Computed values

When the Bi4O7(010)/AgCd2GaS4(010) heterojunction is calculated with r²SCAN+rVV10 with HSE06 band edges, the VBO (film relative to the substrate) is -0.482 eV and the CBO (film relative to the substrate) is -0.617 eV.
We ran HSE06 with spin-orbit coupling where it matters, at 300 K on Ba1 S3 Sn1 in Pnma, orthorhombic and found that its density of states effective mass for electrons m_de with the HSE06 hybrid functional is 1.45 m_0.
When the ZrSi2(021)/ZnPtF6(12-32) contact, coincidence cell 2 is calculated with r²SCAN+rVV10 with HSE06 band edges (remark: this method failed a lab check: a barrier's change between two metals on one substrate), the n-type barrier height is 1.03 eV and the p-type barrier height is 3.24 eV.
We ran r²SCAN+rVV10 on RbYS2(0001) covered by Pt(111), coincidence cell 2 (remark: this method failed a lab check: work of separation) and found that its work of separation is 0.525 J/m2.
We ran r²SCAN+rVV10 on cubic ZnS(110) covered by BaZrO3(110) and found that its work of separation is 1.15 J/m2, its closest atomic contact across the interface is 1.90 Å and its interface dipole is -1.66 eV.
When trigonal SiO2(10-10) covered by NaAlF4(010) is calculated with r²SCAN+rVV10, the closest atomic contact across the interface is 1.71 Å and the interface dipole is -3.44 eV.
When tetragonal ZrO2(001) covered by NaCl(100) is calculated with r²SCAN+rVV10, the work of separation is 0.283 J/m2, the closest atomic contact across the interface is 2.54 Å and the interface dipole is -0.477 eV.
When Ca3SnO(100) covered by MgO(100) is calculated with r²SCAN+rVV10, the work of separation is 0.617 J/m2, the closest atomic contact across the interface is 1.97 Å and the interface dipole is -0.237 eV.
We ran r²SCAN+rVV10 on a bilayer with W0.5Mo0.5S2 on top of MoSTe and found that its E_b is 18.0 meV/Å^2, its interlayer separation is 3.66 Å and its interface dipole is 0.108 eV.
When InAlP2(001) covered by NiSi2 is calculated with r²SCAN with HSE06 band edges (remark: this method failed a lab check: a barrier's change between two contacts on one III–V crystal; this method failed a lab check: a barrier's change between two nitrides or other such compounds on Si or Ge), the n-type barrier height is 1.22 eV and the p-type barrier height is 1.01 eV.
We ran r²SCAN+rVV10 with HSE06 band edges on the hexagonal C(0001)/SnSe(010) (Cmcm) contact (remark: this method failed a lab check: a barrier's change between two metals on one substrate) and found that its n-type barrier height is 0.459 eV and its p-type barrier height is 0.0304 eV.
When the junction between Al0.4375In0.5625As and GaSb0.8125As0.1875 on a (110) GaSb0.8125As0.1875 substrate is calculated with HSE06 with spin–orbit coupling, the CBO (second layer relative to the first layer) is 0.304 eV, the VBO (first layer relative to the second layer) is -0.720 eV, the calculated bandgap of the first layer is 0.960 eV and the calculated bandgap of the second layer is 0.544 eV.